Calculated properties

Calculations on Sc<sub>2</sub>TiWN<sub>5</sub>H [P1] with r2SCAN yield an E<sub>form</sub> of -1.35 eV/atom. With HSE06, we obtain for LiInGeSe<sub>4</sub> [I-4] a calculated lowest direct bandgap of 2.87 eV and a calculated SOC-corrected band gap of 2.76 eV. With r2SCAN, we obtain for LuGaF6 [R-3] an E<sub>form</sub> of -3.62 eV/atom. With r2SCAN, we obtain for Pt4AlGe3 [Pm] a calculated density of 13.18 g/cm3, an energy relative to the most stable decomposition products of -2 meV/atom, a cohesive energy of 5.38 eV/atom and a total density of states (TDOS) at E<sub>F</sub> of 0.22 per eV per atom.